Calculated properties

When tetragonal Y3PdZn2(110) surface (P4/mmm) (5.0-Å-thick slab) is calculated with r²SCAN, the work function is 3.2 eV.
We ran LDA on triclinic Mg2ZnCoF8 (P-1) (remark: doubtful: it includes the strain energy of another functional's geometry) and found that its energy of mixing from Mg3CoF8 and Zn3CoF8 in the C2/m structure is 0.408 meV/atom.
We ran DD-r2SCANH on a Sc substitutional on La in cubic La2Zr2O7 (Fd-3m) (substituted fraction x = 1/8) and found that its calculated widest gap near the Fermi level is 6.439 eV and its calculated gap between filled and empty levels is 6.439 eV.
We ran PBEsol on a neutral Al-on-Mg antisite (14-fold site) in Mg4La5Al (P4/mmm) (40-atom cell, from the pure elements) and found that its formation energy is -0.5 eV.
When orthorhombic Ga2Al2P3Sb (Amm2) is calculated with r²SCAN, the lattice constant a is 3.986 Å, the lattice constant b is 7.985 Å and the lattice constant c is 11.26 Å.
When a Ge substitutional on B in cubic LiBC4N4 (P-43m) (substituted fraction x = 1/4) is calculated with AM05, the net spin moment of the cell is 1 μB and the largest spin moment on one atom is 0.032 μB.
When a neutral Bi vacancy in tetragonal BaMg2Bi2 (I4/mmm) (supercell size: 45 atoms, reference: pure elements) is calculated with r²SCAN, the formation energy is 2.7 eV.
When tetragonal Ta5Rh4Pd(101) surface (P4/mmm) (8.4-Å-thick slab) is calculated with vdW-DF-C09, the work function is 4.0 eV.
When Fe2CoAl (F-43m) is calculated with SOGGA, the density of states within about 0.4 eV of the Fermi level is 0.829 states/eV per atom and the largest spin moment on one atom is 2.481 μB.
When tetragonal Ti2NbSb(110) surface (P4/mmm) (12.2-Å-thick slab) is calculated with rev-vdW-DF2, the work function is 4.4 eV.
When lacunar spinel V4GeSe8(001) surface (15.1-Å-thick slab) is calculated with BLYP, the density of states within about 0.2 eV of the Fermi level is 0.345 states/eV per atom, the spin polarisation near the Fermi level is -47.13 % and the largest spin moment on one atom is 1.257 μB.
We ran HSE06 on the (001) surface of Ag4Cu5 (P-1) (17.5 Å film) (remark: doubtful: it includes the strain energy of another functional's geometry) and found that its surface energy is 1.0 J/m2.
When orthorhombic Sc3Cu(010) surface (Pnma) (13.0-Å-thick slab) is calculated with PBEsol, the work function is 3.2 eV.
When trigonal SrSiV2O8(10-10) surface (P-3) (9.2-Å-thick slab) is calculated with BEEF-vdW (remark: doubtful: it includes the strain energy of another functional's geometry), the surface energy is 0.7 J/m2.
When a neutral B self-interstitial in tetragonal Ga4BAs5 (I-4) (supercell size: 40 atoms, reference: pure elements) is calculated with mBEEF (remark: doubtful: it includes the strain energy of another functional's geometry), the formation energy is 3.3 eV.
When SrMgPd (Pnma) is calculated with PBEsol, the volume is 24 Å³/atom.